formula  space group  case  method  remark  result  measured
C2F6  No. 12  -  r²SCAN+rVV10  -  ρ 2.49 g cm⁻³; energy relative to competing phases 66 meV atom⁻¹; E_coh per atom 4.43 eV per atom  -
layered antiperovskite Li7O2Br3  I4/mmm  neutral Li vacancy, Li-rich  r2SCAN  -  energy of formation 3.74 eV  -
Ga5Sc3O12  No. 8  -  r2SCAN  -  bulk modulus K 164 GPa  -
bcc Ba  -  (211) surface plane  r²SCAN+rVV10  -  vacuum work function 2.39 eV  Ba (bcc, Im-3m): work function 2.5 eV (photoelectric)
UCa3N4  No. 139  -  HSE06  -  V/N 14.6 A^3/atom  -
Al2InN3  No. 186  (21-30) surface plane  r2SCAN  -  surface energy 1.68 J m-2  -
LiNbO3-type TiZnO3  -  Sc(Ti) center  r²SCAN, against HSE06's band edges  -  donor level below the CBM 4.11 eV; acceptor level above the VBM 0.46 eV; trap depth of the deepest defect level, relative to the nearest band edge 0.46 eV  -
Pd15VB8  No. 8  -  LDA  -  rigidity modulus 47 GPa; E-modulus 132 GPa  -
CuNi15Si24  No. 156  -  r2SCAN  -  formation energy -0.35 eV per atom  -
CoMoB  No. 62  (102) surface plane, spin-unpolarized  r2SCAN  -  vacuum work function 4.35 eV  -
GeSi3  No. 115  Al(i) center  a hydrogen-like model (on r²SCAN's band mass)  a hydrogen-like estimate  donor ionisation energy EC − ED calculated with HSE06 0.03 eV; distance of the deepest charge transition level from the closer band edge, calculated with HSE06 0.03 eV  -
AlWO4  C2/m  -  r²SCAN+U  -  bulk modulus K 265 GPa  -
In4CdSb4Se  No. 160  -  HSE06  -  V/N 34.0 A^3/atom  -
Tb2Pb2O7  No. 227  -  r2SCAN  -  bulk modulus K 161 GPa  -
Ba5As2O2  No. 12  -  r²SCAN+rVV10  -  formation energy -1.97 eV per atom  -
Zn7Mg12Ba2  No. 174  (12-31) surface plane  RPBE  -  C adsorption energy (RPBE) 2.59 eV  -
ZnAl2S4  I-4  -  r2SCAN  -  calculated min. direct gap 3.75 eV  -
SnSr3O5  No. 140  -  r²SCAN+rVV10  -  V/N 15.7 A^3/atom  -
BiPdBa  No. 62  (210) surface plane  PBEsol  -  vacuum work function 3.32 eV  -
WNb2Ba4O12  No. 160  (11-20) surface plane  HSE06, as a correction to r²SCAN+rVV10  a learned potential puts a cut that couldn't be used 0.38 J/m² lower  IP_HSE06 7.39 eV; EA (HSE06) 3.21 eV  -
half-Heusler PdTiSb  -  spin-unpolarized  r²SCAN+rVV10  -  V/N 19.7 A^3/atom  -
Ca2Pt2Al  Fdd2  neutral Ca vacancy  r2SCAN  -  change in net magnetic moment per vacancy 0.00 μ_B  -
In5Lu6SbO18  No. 8  carriers: both  HSE06  -  min[E_CB2(k) − E_CB1(k)] for k near the CBM (HSE06, up to 5 eV) 1.20 eV; mh* in the lightest direction (HSE06) 2.49 m_e; assured hole density-of-states effective mass (HSE06) 5.16 m_e; valence-band Nv*K* at the HSE06 level 1.1; assured HSE06 complexity factor for holes 1.1; minimum vertical separation between the two highest valence bands near the VBM (HSE06) 1.60 eV  -
FeZn  P4/mmm  -  r2SCAN  -  V/N 12.5 A^3/atom  -
InPb4Te5  No. 12  -  r²SCAN+rVV10  -  net magnetization 0.00 μB/atom  -
AlPd6  No. 166  (0001) surface plane  r²SCAN+rVV10  -  vacuum work function 4.87 eV  -
Al5GaFe6  No. 65  -  r2SCAN  -  rigidity modulus 81 GPa; E-modulus 204 GPa  -
Hg3MgSe4  No. 215  -  the study of doping limits (r²SCAN+rVV10, against HSE06's band edges)  -  n-type Fermi-level pinning position below the conduction band edge -0.57 eV; p-type doping limit relative to the valence band maximum 0.08 eV  -
Ga4Zn7Y3  No. 12  -  r2SCAN  -  ρ 6.72 g cm⁻³; energy relative to competing phases 18 meV atom⁻¹; E_coh per atom 2.92 eV per atom; DOS at EF 0.25 per eV per atom  -
RuSbS  No. 14  (010) surface plane  the study of adsorption in HSE06+D4 (starting from r²SCAN+rVV10's structures)  -  CO adsorption energy (HSE06+D4) -2.19 eV  -
α-VNaO3  -  -  r²SCAN+rVV10  -  rigidity modulus 21 GPa; E-modulus 53 GPa  -
NaCu7In8Te16  I-4  -  HSEsol  -  formation energy -0.42 eV per atom  -